First-principles data

HSEsol predicts that a neutral Pd-on-Si antisite (6-fold site) in Pd2AuSi4 (R-3m) (28-atom cell) has a N(E) within ~0.4 eV of E_F of 0.287 states/eV per atom.